A Zn atom (bonded to 4 O; 3.90 Å from the defect) at interstitial H (charge -1; as H on metal; nearest metals Zn at 1.7 Å, In at 1.8 Å, Ga at 2.5 Å, Zn at 3.3 Å and Zn at 3.3 Å) in amorphous InGaZnO4 (cooled at 270 K/ps) was studied in HSE06 on r2SCAN geometries (remark: such values missed their lab check; a learned potential made the glass; usually not the lowest form at this charge), where its ⁶⁷Zn NMR quadrupolar coupling parameter C_Q equals 25.3 MHz.